Computed values

We ran r²SCAN on MoFeCo₃ (space group P1, No. 1) (remark: doubtful: the cell and its end members may not have kept one structure) and found that its energy of mixing ΔE_mix (reference states: MoFe₄ and MoCo₄, both in space group I4/m) is 29.81 meV/atom.
We ran PBEsol on MoFe₃Co (space group P1, No. 1) (remark: doubtful: the cell and its end members may not have kept one structure) and found that its energy of mixing ΔE_mix (reference states: MoFe₄ and MoCo₄, both in space group I4/m) is 30.89 meV/atom.